Calculated properties

Mg₂BeZn₂Te₅ (space group I4̄m2) was studied in r2SCAN, where its ΔEf equals -0.71 eV atom⁻¹. Within r²SCAN+D3(BJ), C₂₈H₂₆Pb₂ (space group P1̄) is found to have a ΔEf of 0.09 eV atom⁻¹.